Computed values

1. Tl recoil in InP: PBEsol Born-Oppenheimer dynamics with relativistic knock-on kinematics least electron energy that displaces 495 keV
2. Tl PKA in GaSb (ε = +2%): PBEsol Born-Oppenheimer dynamics with relativistic knock-on kinematics least electron energy that displaces 380 keV